Calculated properties

According to PBEsol ΔSCF on HSE06 geometries, an O atom (bonded to 2 Si at 1.61 to 1.64 Å with an angle of 166°; 1.6 Å from the defect's centre; 0.3 Å into the amorphous SiO2 from the interface) at a Si dangling bond (backed by two Si and one O) (charge 0; spin moment 1 μB; 0.8 Å into the Si from the interface) in a stack of SiO2 on Si(001) (model 3) (remark: atoms' shifts narrowly missed their lab check; one small model of the interface) has an initial-state part of the O 1s shift (relative to the mean line inside the amorphous SiO2 without the defect) of 0.13 eV and a final-state (screening) part of the O 1s shift (relative to the mean line inside the amorphous SiO2 without the defect) of -1.16 eV.
According to r2SCAN ΔSCF on r2SCAN+rVV10 geometries, an O atom (in Cl2HMoO2; bonded to Mo; accepting an H bond from O) of reacted MoO2Cl2 (split into Cl2MoO (on Ge and H) and O (on Ge and Si)) on Si0.5Ge0.5(100), with OH on each dimer's Si and H on its Ge, on alternate sides of the row (coverage 0.82 per nm²) (remark: not checked against measurements; one random arrangement of the alloy; other products may be lower) has an initial-state part of the O 1s shift (relative to O bonded to Mo in gaseous MoO2Cl2) of -0.63 eV.
At the r2SCAN ΔSCF on r2SCAN+rVV10 geometries level, an O atom (in Cl3HOW; bonded to H and W) of the adsorbed product of the step O-WCl4* + H2O → O-WCl3(OH)* + HCl (earlier: WCl5 binds at O-H and loses Cl as HCl) on (101) face of alpha-cristobalite SiO2 carrying 4.9 hydroxyls per square nanometre as single silanols (adsorbate coverage of 0.61 per nm²) (remark: its lab check passed, but had no case like this; the product may have lower forms) shows an initial-state part of the O 1s shift (relative to the substrate's own line) of 0.79 eV.
According to r2SCAN ΔSCF on r2SCAN+rVV10 geometries, an O atom (in O2; bonded to O) of reacted O3 (split into O2 (on Si) and H2NO (with NH2 from the slab, with no bond to the surface)) on (0001) surface of β-Si3N4 with NH2 and NH coverages of 6.0 and 6.0 nm⁻² (adsorbate coverage of 0.67 per nm²) (remark: not checked against measurements; other products may be lower) has an initial-state part of the O 1s shift (relative to O bonded to 2 O in gaseous O3) of -7.87 eV.
At the r2SCAN ΔSCF on r2SCAN+rVV10 geometries level, an O atom (bonded to Ru) of intact adsorbed RuO4 on O/TiN(111) (1 ML in bulk-continuation N sites, 1/3 of the O present as OH) (adsorbate coverage of 1.08 per nm²) (remark: not checked against measurements; an idealized termination; partly dissociated, with a bond stretched by over 18%; a bond of the surface opens) shows an initial-state part of the O 1s shift (relative to O bonded to Ru in gaseous RuO4, after adding the adsorbate-free surface's work function) of -2.25 eV.
According to r2SCAN ΔSCF on r2SCAN+rVV10 geometries, an O atom (bonded to C; one of 6 alike) of intact adsorbed dicobalt hexacarbonyl tert-butylacetylene on O-covered Ir(111) (0.25 ML, fcc sites, 2×2) (adsorbate coverage of 0.98 per nm²) (remark: not checked against measurements; at best metastable, as a reacted form is lower) has an initial-state part of the O 1s shift (relative to O bonded to C in gaseous CCTBA, after adding the adsorbate-free surface's work function) of 1.17 eV.
At the r2SCAN ΔSCF on r2SCAN+rVV10 geometries level, an O atom (bonded to Mo) of intact adsorbed MoO2Cl2 on hydroxylated wurtzite ZnO(0001) surface with 5.6 OH per nm² in bridge sites (adsorbate coverage of 0.92 per nm²) (remark: its lab check passed, but had no case like this; the slab has an unscreened polarization field; partly dissociated, with a bond stretched by over 18%; the slab's own field lowers the top's lines by roughly 0.2 eV against the substrate's; a bond of the surface opens) shows an initial-state part of the O 1s shift (relative to the substrate's own line) of 1.03 eV.
According to r2SCAN ΔSCF on r2SCAN+rVV10 geometries, an O atom (bonded to C and Hf; one of 2 alike) of intact adsorbed Hf(OMe)4 on Mo(110)-(2×1)-O (θ = 1/2, 3-fold hollow sites) (adsorbate coverage of 0.89 per nm²) (remark: not checked against measurements) has an initial-state part of the O 1s shift (relative to O bonded to C and Hf in gaseous Hf(OMe)4, after adding the adsorbate-free surface's work function) of 1.09 eV.
At the r2SCAN ΔSCF on r2SCAN+rVV10 geometries level, an O atom (bonded to Mo; accepting an H bond from O) of intact adsorbed MoO2Cl2 on amorphous HfO2 bearing 6.7 OH groups per square nanometer (adsorbate coverage of 0.84 per nm²) (remark: not checked against measurements; one small patch, and a learned potential made the glass) shows an initial-state part of the O 1s shift (relative to O bonded to Mo in gaseous MoO2Cl2) of -1.20 eV.
At the r2SCAN ΔSCF on r2SCAN+rVV10 geometries level, an O atom (in O4Ru; bonded to Ru, and to 2 Si of the surface; O-Ru 2.26 Å, O-surface Si 1.65 to 1.72 Å; one of 2 alike) of reacted RuO4 (split into Ru (on Si) and 4 × O (on Si)) on Si(100)-(2×1), with one Cl on each dimer atom (coverage 0.85 per nm²) (remark: not checked against measurements; other products may be lower) shows an initial-state part of the O 1s shift (relative to O bonded to Ru in gaseous RuO4) of -0.50 eV.
At the r2SCAN ΔSCF on r2SCAN+rVV10 geometries level, an O atom (bonded to C, and to Al of the surface) of intact adsorbed EtCOOH on clean α-Al2O3(0001) surface (adsorbate coverage of 0.73 per nm²) (remark: at best metastable, as a reacted form is lower) shows an initial-state part of the O 1s shift (relative to the substrate's own line) of 3.27 eV.
At the r2SCAN ΔSCF level, a vacant Zr site in ZrSiO4 [I4_1/amd] (charge -2, atom: O with 1 O at 1.49 Å and 1 Si at 1.70 Å, 1.9 Å from the defect) (remark: such values missed their lab check) shows an initial-state part of the O 1s shift (relative to the perfect crystal) of 1.60 eV.
According to PBEsol ΔSCF on HSE06 geometries, an O atom (bonded to 1 Si at 1.64 Å and 2 In at 2.15 to 2.23 Å; 3.2 Å from the defect's centre; 0.1 Å into the amorphous InGaZnO4 from the interface) at an O vacancy with added N (charge +3; spin moment 2 μB; 0.2 Å into the amorphous InGaZnO4 from the interface) in a stack of a-SiO2/a-InGaZnO4 stack (remark: atoms' shifts narrowly missed their lab check; one small model of the interface; includes a wider rearrangement of the stack; atoms move off their sites) has an initial-state part of the O 1s shift (relative to the mean line inside the amorphous InGaZnO4 without the defect) of 0.88 eV and a final-state (screening) part of the O 1s shift (relative to the mean line inside the amorphous InGaZnO4 without the defect) of 0.52 eV.
At the r2SCAN ΔSCF on r2SCAN+rVV10 geometries level, a surface O atom (bonded to 2 H and 2 La; donating an H bond to O, donating an H bond to S; 0.1 Å above the adsorbate-free surface's top heavy atom) beside reacted EtSH (split into C2H5S (on La) and H (on O)) on hydroxylated hexagonal La2O3(0001), with 10.0 OH per nm² (coverage 0.83 per nm²) (remark: its lab check passed, but had no case like this; one of several forms of this termination; the surface is metastable, as it has a lower form; the substrate's O line converged slowly; other products may be lower) shows an initial-state part of the O 1s shift (relative to the substrate's own line) of 2.23 eV.
At the PBEsol ΔSCF on HSE06 geometries level, an O atom (bonded to 2 Si at 1.63 to 1.66 Å with an angle of 130°; 3.4 Å from the defect's centre; 0.8 Å into the amorphous SiO2 from the interface) at a Si dangling bond (backed by two Si and one Ge) (charge 0; spin moment 1 μB; 0.8 Å into the Si0.5Ge0.5 from the interface) in a stack of SiO2/Si0.5Ge0.5(001) strained to Si (remark: atoms' shifts narrowly missed their lab check; one small model of the interface; the alloy is an ordered stand-in) shows an initial-state part of the O 1s shift (relative to the mean line inside the amorphous SiO2 without the defect) of -0.07 eV and a final-state (screening) part of the O 1s shift (relative to the mean line inside the amorphous SiO2 without the defect) of -1.12 eV.
At the PBEsol ΔSCF on HSE06 geometries level, an O atom (bonded to 1 Si at 1.64 Å and 2 Hf at 2.15 to 2.19 Å; 2.4 Å from the defect's centre; 0.2 Å into the amorphous SiO2 from the interface) at an O vacancy (charge -1; spin moment 1 μB; 0.5 Å into the monoclinic HfO2 from the interface) in a stack of monoclinic-phase (001) HfO2 on top of a-SiO2 (remark: atoms' shifts narrowly missed their lab check; one small model of the interface; includes this model's interface dipole) shows an initial-state part of the O 1s shift (relative to the mean line inside the monoclinic HfO2 without the defect) of -0.15 eV and a final-state (screening) part of the O 1s shift (relative to the mean line inside the monoclinic HfO2 without the defect) of 0.58 eV.